{"compound": "Pd5AuTe", "space_group": "P4/mmm", "method": "r2SCAN", "shear modulus [GPa]": 39.2, "E [GPa]": 108, "lateral contraction ratio ν": 0.38, "calculated density [g cm⁻³]": 11.8, "bulk modulus −V(∂P/∂V) [GPa]": 148, "universal anisotropy index (5G_V/GR + KV/KR − 6)": 0.94}
{"compound": "Lu2AlSi2", "space_group": "Immm", "method": "r2SCAN", "shear modulus [GPa]": 67.3, "E [GPa]": 165, "lateral contraction ratio ν": 0.22, "calculated density [g cm⁻³]": 7.62, "bulk modulus −V(∂P/∂V) [GPa]": 98.9, "universal anisotropy index (5G_V/GR + KV/KR − 6)": 0.36}
{"compound": "Ca2Zr3O8", "space_group": "C2/m", "method": "r2SCAN", "shear modulus [GPa]": 51.9, "E [GPa]": 136, "lateral contraction ratio ν": 0.31, "calculated density [g cm⁻³]": 4.30, "bulk modulus −V(∂P/∂V) [GPa]": 118, "universal anisotropy index (5G_V/GR + KV/KR − 6)": 0.90}
{"compound": "TaPd4Au4", "space_group": "I4/mmm", "method": "r2SCAN", "shear modulus [GPa]": 52.9, "E [GPa]": 144, "lateral contraction ratio ν": 0.36, "calculated density [g cm⁻³]": 15.9, "bulk modulus −V(∂P/∂V) [GPa]": 175, "universal anisotropy index (5G_V/GR + KV/KR − 6)": 0.62}
{"compound": "CaSb2Te4", "space_group": "R-3m", "method": "r²SCAN+rVV10", "shear modulus [GPa]": 20.0, "E [GPa]": 49.6, "lateral contraction ratio ν": 0.24, "calculated density [g cm⁻³]": 5.72, "bulk modulus −V(∂P/∂V) [GPa]": 30.8, "universal anisotropy index (5G_V/GR + KV/KR − 6)": 1.3}
{"compound": "BaLa2Te4", "space_group": "Pnma", "method": "r²SCAN+rVV10", "shear modulus [GPa]": 19.8, "E [GPa]": 50.7, "lateral contraction ratio ν": 0.28, "calculated density [g cm⁻³]": 5.85, "bulk modulus −V(∂P/∂V) [GPa]": 38.5, "universal anisotropy index (5G_V/GR + KV/KR − 6)": 0.17}
{"compound": "ScZr2NiAu2Al3", "space_group": "Amm2", "method": "r2SCAN", "shear modulus [GPa]": 57.9, "E [GPa]": 152, "lateral contraction ratio ν": 0.31, "calculated density [g cm⁻³]": 7.97, "bulk modulus −V(∂P/∂V) [GPa]": 136, "universal anisotropy index (5G_V/GR + KV/KR − 6)": 1.5}
{"compound": "BaTiV2O8", "space_group": "C2/m", "method": "r2SCAN", "shear modulus [GPa]": 31.3, "E [GPa]": 78.8, "lateral contraction ratio ν": 0.26, "calculated density [g cm⁻³]": 3.74, "bulk modulus −V(∂P/∂V) [GPa]": 43.9, "universal anisotropy index (5G_V/GR + KV/KR − 6)": 1.6}
{"compound": "Sr2PtAu", "space_group": "Amm2", "method": "r2SCAN", "shear modulus [GPa]": 23.8, "E [GPa]": 61.8, "lateral contraction ratio ν": 0.30, "calculated density [g cm⁻³]": 8.47, "bulk modulus −V(∂P/∂V) [GPa]": 50.1, "universal anisotropy index (5G_V/GR + KV/KR − 6)": 0.29}
{"compound": "Sc3Co2Ga", "space_group": "P4/mmm", "method": "r2SCAN", "shear modulus [GPa]": 65.4, "E [GPa]": 160, "lateral contraction ratio ν": 0.22, "calculated density [g cm⁻³]": 5.35, "bulk modulus −V(∂P/∂V) [GPa]": 95.1, "universal anisotropy index (5G_V/GR + KV/KR − 6)": 0.11}
{"compound": "SrRhSn", "space_group": "P4/nmm", "method": "r²SCAN+rVV10", "shear modulus [GPa]": 29.1, "E [GPa]": 74.5, "lateral contraction ratio ν": 0.28, "calculated density [g cm⁻³]": 6.74, "bulk modulus −V(∂P/∂V) [GPa]": 55.7, "universal anisotropy index (5G_V/GR + KV/KR − 6)": 0.46}
{"compound": "ZnAuF6", "space_group": "P21/c", "method": "r2SCAN", "shear modulus [GPa]": 20.3, "E [GPa]": 50.3, "lateral contraction ratio ν": 0.24, "calculated density [g cm⁻³]": 5.82, "bulk modulus −V(∂P/∂V) [GPa]": 30.8, "universal anisotropy index (5G_V/GR + KV/KR − 6)": 4.3}
{"compound": "ScCuAu4Al2", "space_group": "R-3m", "method": "r2SCAN", "shear modulus [GPa]": 30.8, "E [GPa]": 84.7, "lateral contraction ratio ν": 0.38, "calculated density [g cm⁻³]": 11.8, "bulk modulus −V(∂P/∂V) [GPa]": 101, "universal anisotropy index (5G_V/GR + KV/KR − 6)": 3.1}
{"compound": "CaLa3Rh", "space_group": "Pm-3m", "method": "r2SCAN", "shear modulus [GPa]": 11.4, "E [GPa]": 31.1, "lateral contraction ratio ν": 0.36, "calculated density [g cm⁻³]": 4.98, "bulk modulus −V(∂P/∂V) [GPa]": 37.3, "universal anisotropy index (5G_V/GR + KV/KR − 6)": 0.00}
{"compound": "β-Cu2P2O7", "space_group": "C2/m", "method": "r2SCAN", "shear modulus [GPa]": 49.5, "E [GPa]": 128, "lateral contraction ratio ν": 0.29, "calculated density [g cm⁻³]": 4.12, "bulk modulus −V(∂P/∂V) [GPa]": 82.6, "universal anisotropy index (5G_V/GR + KV/KR − 6)": 3.9, "observed": "Cu2P2O7 (C2/c): density 4.15 g/cm³"}
{"compound": "C8H7CuIN3", "space_group": "P-1", "method": "r²SCAN+rVV10", "shear modulus [GPa]": 5.8, "E [GPa]": 15.3, "lateral contraction ratio ν": 0.33, "calculated density [g cm⁻³]": 2.51, "bulk modulus −V(∂P/∂V) [GPa]": 15.1, "universal anisotropy index (5G_V/GR + KV/KR − 6)": 2.6}
{"compound": "BaYMn2O5", "space_group": "P4/mmm", "method": "r²SCAN+U", "shear modulus [GPa]": 75.2, "E [GPa]": 191, "lateral contraction ratio ν": 0.27, "calculated density [g cm⁻³]": 5.88, "bulk modulus −V(∂P/∂V) [GPa]": 129, "universal anisotropy index (5G_V/GR + KV/KR − 6)": 0.72}
{"compound": "LaRuO4F", "space_group": "C2/m", "method": "r2SCAN", "shear modulus [GPa]": 13.2, "E [GPa]": 36.5, "lateral contraction ratio ν": 0.38, "calculated density [g cm⁻³]": 4.23, "bulk modulus −V(∂P/∂V) [GPa]": 47.4, "universal anisotropy index (5G_V/GR + KV/KR − 6)": 7.8}
{"compound": "Na4Al3Si3O12(BH4)", "space_group": "P-43n", "method": "r2SCAN", "shear modulus [GPa]": 31.2, "E [GPa]": 79.0, "lateral contraction ratio ν": 0.27, "calculated density [g cm⁻³]": 2.22, "bulk modulus −V(∂P/∂V) [GPa]": 56.1, "universal anisotropy index (5G_V/GR + KV/KR − 6)": 0.21}
{"compound": "Sb16Se3", "space_group": "R-3m", "method": "r²SCAN+rVV10", "shear modulus [GPa]": 25.8, "E [GPa]": 63.9, "lateral contraction ratio ν": 0.24, "calculated density [g cm⁻³]": 6.42, "bulk modulus −V(∂P/∂V) [GPa]": 36.4, "universal anisotropy index (5G_V/GR + KV/KR − 6)": 2.6}
{"compound": "CaZn3V4O12", "space_group": "P-1", "method": "r²SCAN+U", "shear modulus [GPa]": 104, "E [GPa]": 269, "lateral contraction ratio ν": 0.29, "calculated density [g cm⁻³]": 5.28, "bulk modulus −V(∂P/∂V) [GPa]": 218, "universal anisotropy index (5G_V/GR + KV/KR − 6)": 0.22}
{"compound": "Ba2LaMnSe5", "space_group": "Cmc21", "method": "r²SCAN+rVV10", "shear modulus [GPa]": 16.8, "E [GPa]": 44.1, "lateral contraction ratio ν": 0.32, "calculated density [g cm⁻³]": 5.29, "bulk modulus −V(∂P/∂V) [GPa]": 38.6, "universal anisotropy index (5G_V/GR + KV/KR − 6)": 1.2}
{"compound": "BaYCu2O5", "space_group": "P4/mmm", "method": "r2SCAN", "shear modulus [GPa]": 72.5, "E [GPa]": 187, "lateral contraction ratio ν": 0.29, "calculated density [g cm⁻³]": 6.46, "bulk modulus −V(∂P/∂V) [GPa]": 142, "universal anisotropy index (5G_V/GR + KV/KR − 6)": 0.95}
{"compound": "C10H11BrO", "space_group": "P21", "method": "r²SCAN+rVV10", "shear modulus [GPa]": 6.9, "E [GPa]": 17.2, "lateral contraction ratio ν": 0.24, "calculated density [g cm⁻³]": 1.74, "bulk modulus −V(∂P/∂V) [GPa]": 10.9, "universal anisotropy index (5G_V/GR + KV/KR − 6)": 0.88}
{"compound": "KGeON", "space_group": "Pca21", "method": "r2SCAN", "shear modulus [GPa]": 38.3, "E [GPa]": 99.6, "lateral contraction ratio ν": 0.30, "calculated density [g cm⁻³]": 3.88, "bulk modulus −V(∂P/∂V) [GPa]": 81.2, "universal anisotropy index (5G_V/GR + KV/KR − 6)": 1.5}
{"compound": "Nb6P2N", "space_group": "C2/m", "method": "r2SCAN", "shear modulus [GPa]": 107, "E [GPa]": 277, "lateral contraction ratio ν": 0.29, "calculated density [g cm⁻³]": 7.77, "bulk modulus −V(∂P/∂V) [GPa]": 219, "universal anisotropy index (5G_V/GR + KV/KR − 6)": 0.51}
{"compound": "Ba3CrSb2O9", "space_group": "P-3m1", "method": "r²SCAN+U", "shear modulus [GPa]": 96.3, "E [GPa]": 238, "lateral contraction ratio ν": 0.24, "calculated density [g cm⁻³]": 6.83, "bulk modulus −V(∂P/∂V) [GPa]": 151, "universal anisotropy index (5G_V/GR + KV/KR − 6)": 0.01}
{"compound": "BaIn3", "space_group": "P63/mmc", "method": "r2SCAN", "shear modulus [GPa]": 10.1, "E [GPa]": 27.2, "lateral contraction ratio ν": 0.35, "calculated density [g cm⁻³]": 6.19, "bulk modulus −V(∂P/∂V) [GPa]": 29.4, "universal anisotropy index (5G_V/GR + KV/KR − 6)": 1.5}
{"compound": "C7H6AgNO2", "space_group": "Pna21", "method": "r²SCAN+rVV10", "shear modulus [GPa]": 5.7, "E [GPa]": 15.4, "lateral contraction ratio ν": 0.35, "calculated density [g cm⁻³]": 2.42, "bulk modulus −V(∂P/∂V) [GPa]": 16.7, "universal anisotropy index (5G_V/GR + KV/KR − 6)": 1.8}
{"compound": "Ba2Y3Si2O8F5", "space_group": "Pba2", "method": "r2SCAN", "shear modulus [GPa]": 45.5, "E [GPa]": 118, "lateral contraction ratio ν": 0.30, "calculated density [g cm⁻³]": 4.77, "bulk modulus −V(∂P/∂V) [GPa]": 95.0, "universal anisotropy index (5G_V/GR + KV/KR − 6)": 0.26}
{"compound": "Na2Ga2GeSe6", "space_group": "Fdd2", "method": "r²SCAN+rVV10", "shear modulus [GPa]": 9.0, "E [GPa]": 24.3, "lateral contraction ratio ν": 0.35, "calculated density [g cm⁻³]": 4.14, "bulk modulus −V(∂P/∂V) [GPa]": 26.1, "universal anisotropy index (5G_V/GR + KV/KR − 6)": 2.6, "observed": "density 4.133 g/cm³ (orthorhombic, single crystal, calculated from X-ray cell)"}
{"compound": "CuMn2(AsO4)2", "space_group": "P-1", "method": "r²SCAN+U", "shear modulus [GPa]": 29.3, "E [GPa]": 77.2, "lateral contraction ratio ν": 0.32, "calculated density [g cm⁻³]": 4.53, "bulk modulus −V(∂P/∂V) [GPa]": 59.0, "universal anisotropy index (5G_V/GR + KV/KR − 6)": 2.2}